Computed values

crystal & symmetry & theory & formation energy [eV/atom] \\
\hline
MgSiPAs & #24 & r2SCAN+D3(BJ) & -0.5 \\